DFT results

Mg8Zn2Al (Immm) by r2SCAN => average volume per atom 20.3 Å³/atom
Ni₅GaAl₂ (No. 65) by r2SCAN => Ni 3d projected DOS at the Fermi level (states/eV per Ni atom) 0.56, Ga 4s projected DOS at the Fermi level (states/eV per Ga atom) 0.040, Ga 4p projected DOS at the Fermi level (states/eV per Ga atom) 0.18, Al 3p projected DOS at the Fermi level (states/eV per Al atom) 0.30